r²SCAN gives Mo3Sr5O12 [P21/c] a heat of formation of -2.68 eV per atom.
r²SCAN gives MgAg2O2 [P-3m1] a heat of formation of -1.21 eV per atom.